Calculated properties

Task: estimate the r2SCAN ΔSCF result for the As_Ga–Mg_Ga center in ZB gallium arsenide (charge -1, atom: Mg with 4 As at 2.53 to 2.55 Å, part of the defect) (remark: such values missed their lab check, which had only other elements; one k-point can split like atoms by about 0.3 eV; the frozen core may make Mg's shifts 10 to 20% too large).
Answer: core-level Mg 2p binding-energy shift (relative to Mg on Ga's site at charge -1) 0.12 eV, initial-state part of the Mg 2p shift (relative to Mg on Ga's site at charge -1) 0.13 eV and final-state (screening) part of the Mg 2p shift (relative to Mg on Ga's site at charge -1) -0.01 eV

Task: estimate the hybrid DFT (HSE06) result for the O_C–Sc_Si center in 4H-silicon carbide (lowest-energy structure taken separately for each charge) (remark: not checked against measurements).
Answer: relaxation volume (charge +1, Fermi level at the valence band top) 6.2 Å³, relaxation volume (charge +1, Fermi level at the conduction band bottom) 6.6 Å³, slope of the formation energy with tensile biaxial strain in the (001) plane (charge +1, Fermi level at the valence band top) -264 meV/%, slope of the formation energy with tensile strain under uniaxial stress along [100] (charge +1, Fermi level at the valence band top, minimum over orientations) -123 meV/% and slope of the formation energy with tensile strain under uniaxial stress along [100] (charge +1, Fermi level at the valence band top, maximum over orientations) -67 meV/%

Q: What does hybrid DFT (HSE06) give for the In_Ga–Vac_N center in hexagonal gallium nitride (lowest-energy structure taken separately for each charge) (remark: not checked against measurements)?
A: The relaxation volume (charge 0) is 4.4 Å³, the slope of the formation energy with tensile biaxial strain in the (001) plane (charge 0) is -4 meV/%, the slope of the formation energy with tensile strain under uniaxial stress along [100] (charge 0, minimum over orientations) is -8 meV/% and the slope of the formation energy with tensile strain under uniaxial stress along [100] (charge 0, maximum over orientations) is 12 meV/%.

Q: What does HSE06 on r2SCAN geometries give for an O atom (bonded to 1 In and 2 Ga; 3.07 Å from the defect) at an O vacancy with one H 2.5 Å away (charge +1; as H on metal; the missing O was bonded to 3 Ga; the metals nearest to the vacant site are Ga at 1.8 Å, Ga at 2.2 Å, Ga at 2.3 Å, Zn at 2.8 Å and Ga at 3.1 Å) in amorphous oxide with a metal composition of In:Ga:Zn = 1:4:1 (remark: such values missed their lab check; a learned potential made the glass)?
A: The quadrupole coupling C_Q of ¹⁷O is 6.07 MHz.

Q: What does RPBE at r2SCAN's lattice give for the point defect C_O in ferroelectric orthorhombic hafnia (charge state +2, 4-fold coordinated O site, C1 symmetry)?
A: The mean distance from C to 2 O neighbours (for the defect's C) is 1.503 Å.

Task: estimate the r2SCAN+rVV10 result for the reaction Al(CH3)3(g) → Al(CH3)2* + CH3* (dissociative adsorption; Al(CH3)2 goes to the P atom and CH3 to the In atom) at two top atoms that face each other across a trough (bare In and bare P) on adsorbate-free InP(110) (simulation box cross-sectional area: 1.47 nm2).
Answer: zero-point correction to the adsorption energy before reaction 0.02 eV

Q: What does r2SCAN+rVV10 give for a free-standing (001) film of 6 cation layers cut from antipolar orthorhombic (Pbca) HfO2 (indexed on a 10.0 × 5.2 × 5.0 Å cell, bare, doped with 1 La for Hf and 1 interstitial H per 52 Å² cell, dopants in the outermost cation layer) (remark: this method missed its lab check; includes a rearrangement of a face with the dopants in the middle)?
A: The segregation energy from the film's middle (negative if favorable) is -2.792 eV per La.

Q: What does HSE06 (relaxed in HSE06) give for oxygen vacancy in 1:3:6 amorphous In-Ga-Zn oxide (In:Ga:Zn cation ratio) (averaged across sites) (remark: a learned potential made the glass; not checked against measurements; the RPA puts such levels lower in energy; some of its traps are shallow in r2SCAN, and may ionise in a larger cell)?
A: The transition level below conduction band (+2/0) is 0.09 eV and the transition level below conduction band (+2/0, after any downhill hop at each charge) is 0.03 eV.

Q: What does optB88-vdW//rev-vdW-DF2 give for the elementary step Si2H6* → 2 SiH3* on a NbSi2(10-12) slab with Si termination and 7.8 CH3O/nm² precoverage (slab area 1.53 × 10⁻¹⁴ cm² per cell) (remark: the same calculation in rev-vdW-DF2 missed its lab check on clean surfaces' barriers; the surface itself rearranges; the barrier may be too low, as DFT didn't follow the whole path)?
A: The energy of the transition state relative to the gas-phase reactant is 2.48 eV.

Q: What does DFT (PBEsol) give for monoclinic P21/c HfO2 with 6.25% cation-site Sr doping and 3.12% of O sites vacant for charge compensation (film constrained in plane to the (001) net of the polar phase, biaxially strained by 0%, own lowest-energy orientation, alloy modeled by one Hf30Sr2O62 SQS) (remark: not checked against measurements)?
A: The energy relative to the polar Pca21 film is -11.5 meV per formula unit.

Task: estimate the HSE06-D3(BJ)//r2SCAN+rVV10 result for the etch step (*Br)(*OH)GaBr2 → the surface without it + GaBr3(g) (GaBr3 leaving; once the site has reacted with 3 HBr) on bare a-InGaZnO4 (cleavage of the 1.93 Å bond of the Ga initially coordinated by O at 1.93 Å and Br at 2.28, 2.28 and 2.39 Å, cell area 1.16 nm²) (remark: not checked against measurements; it's only for a move to another site; one patch of a glass that a learned potential made).
Answer: reaction energy (to the adsorbed products, before desorption) 0.01 eV

Q: What does RPBE on r2SCAN geometries give for vacancy-mediated Y diffusion in IrAl in Pm-3m (Al-site substitutional–vacancy pair, vacancy also on the Al site) (remark: the same calculation in r2SCAN missed its lab check)?
A: The activation energy of diffusion at a fixed vacancy concentration is 1.98 eV.

Q: What does harmonic transition-state theory on rev-vdW-DF2 give for the reaction TiCpCl3* → TiCpCl2* + Cl* on Si/Ti-terminated Ti5Si3(0001) (remark: this method missed its lab check on barriers; the program warned about an electronic state; the path may rise further; it probably has a faster way to split; only an estimate, as no saddle converged)?
A: The log10 of the forward rate constant in s⁻¹ (200 °C) is 12.1, the log10 of the forward rate constant in s⁻¹ (300 °C) is 12.1, the log10 of the forward rate constant in s⁻¹ (400 °C) is 12.1 and the log10 of the reaction probability per collision from the gas (300 °C) is 0.0.

Task: estimate the DFT (r2SCAN) result for a Ga atom (bonded to 5 O; 3.74 Å from the defect) at an O vacancy (charge +2; the missing O was bonded to 1 In and 2 Ga; nearest metals Ga at 1.7 Å, Ga at 2.3 Å, In at 2.5 Å, Ga at 3.0 Å and Ga at 3.2 Å) in amorphous InGaO_x (In/Ga = 1/5) (remark: such values missed their lab check; a learned potential made the glass).
Answer: quadrupole coupling C_Q of ⁷¹Ga 15.7 MHz and field-gradient asymmetry η 0.55

Q: What does r2SCAN+rVV10 give for a gain peak (mostly the symmetric C-H stretch of CH3 bonded to Hf) in the infrared difference spectrum (after less before, reacting groups only, field normal to the surface, 20 cm-1 line width) of the step O-H* + Hf(MeCp)2Me(OMe) → O-Hf(MeCp)2Me* + MeOH on SiO2(101) (α-cristobalite, 4.9 single silanols/nm²) (computational cell 1.6 nm² in area) (remark: such values missed their lab check in r2SCAN+rVV10; the product may have lower forms)?
A: The harmonic wavenumber is 2972 cm-1.

Task: estimate the HISS result for the point defect Ge_Hf in hafnon (hafnium silicate) (M_tot = 1 μ_B at q = +1, M_tot = 0 μ_B at q = 0) (remark: such values missed their lab check).
Answer: relaxation energy (charge +1, from the geometry of charge 0) 1.21 eV, Huang Rhys factor (charge +1, from the geometry of charge 0) 30, effective phonon energy (charge +1, along the +1/0 configuration coordinate) 33 meV, relaxation energy (charge 0, from the geometry of charge +1) 1.54 eV, Huang Rhys factor (charge 0, from the geometry of charge +1) 36 and effective phonon energy (charge 0, along the +1/0 configuration coordinate) 38 meV